Computed values

Formula & Symmetry & Case & Functional & Remark & Result \\
\hline
VIrCuGa & - & (110) film, about 10 Å thick, with Mn for the outermost Cu & r2SCAN & doubtful & work function Φ 4.58 eV \\
MgYTl & No. 189 & (10$\bar{1}$0) slab, 6.5 Å film & PBEsol & - & surface energy γ 1.28 J/m2 \\
Pd$_3$S$_2$ & No. 155 & (10$\bar{1}$1) slab, 4.4 Å film & PBEsol & - & DOS within ~0.2 eV of E$_F$ 0.497 states/eV per atom \\
L12 NbRh$_3$ & - & platinum-for-rhodium substitution, 3.7% Pt & r2SCAN & - & a 3.870 angstrom; doped-site bond distance d$_{avg}$, averaged over the 12 nearest neighbours 2.752 angstrom; ΔV$_{atom}$/V$_{atom}$ 0.260 % \\
TaNb$_2$O$_6$ & No. 136 & - & SevenNet-0 (machine-learned potential) & - & bulk modulus K 205 GPa \\
CaAg$_2$S$_2$ & No. 164 & (11$\bar{2}$0) slab, 6.2 Å film & HISS & - & conduction band minimum below the vacuum level 3.18 eV \\
K$_2$MnI$_5$ & No. 107 & (100) slab, 8.3 Å film & r²SCAN+rVV10 & - & magnetic moment 0.50 μ_B/atom \\
VPd$_2$Ag & No. 123 & (110) slab, 9.8 Å film & OFR2 & doubtful: it includes the strain energy of another functional's geometry & surface energy γ 1.70 J/m2 \\
B2 potassium fluoride & - & (110) slab, 13.5 Å film & LAK & - & conduction band minimum below the vacuum level 0.38 eV \\
Fe$_6$CoSi & No. 123 & - & PBEsol+DMFT & - & largest screened d-shell local moment in the paramagnetic phase 2.106 μB; max. instantaneous d moment 2.462 μB \\
HgC$_4$N$_2$H$_4$Br$_2$ & No. 12 & neutral hydrogen vacancy, 26-atom cell, from the pure elements & r²SCAN+D4 & doubtful: it includes the strain energy of another functional's geometry & formation energy 2.54 eV \\
Zn$_6$S$_3$Se$_2$Te & No. 8 & phosphorus-for-sulfur substitution (site 2 of 3), 1 in 9 & r2SCAN & - & energy of substitution 2.12 eV \\
CoCu$_2$Al$_4$ & No. 166 & - & EAM (force field) & doubtful: it relaxed to a cell whose proportions differ from the given one's by over 8% & isotropic shear modulus μ (Hill approximation) 35.61 GPa; Young's modulus (Voigt–Reuss–Hill average) 95.12 GPa; elastic stiffness coefficient c$_{11}$ 151.7 GPa; elastic stiffness coefficient c$_{12}$ 71.68 GPa; elastic stiffness coefficient c$_{13}$ 63.92 GPa; elastic stiffness coefficient c$_{33}$ 164.8 GPa \\
V$_5$Ni & No. 12 & chromium-for-vanadium substitution (site 1 of 3), 1 in 20 & r2SCAN & - & energy of substitution 0.55 eV \\
CdGeN2 & I-42d & Ag substituting for Cd, 10% Ag & PBEsol & - & net spin magnetization integrated over the cell 1 μB; max. atomic spin moment m$_s$ 0.261 μB \\
Ga$_5$AlN$_4$P$_2$ & No. 143 & neutral phosphorus vacancy (next to 4 Ga), 36-atom cell, from the pure elements & rMS-RPBEl & doubtful: it includes the strain energy of another functional's geometry & formation energy 2.03 eV \\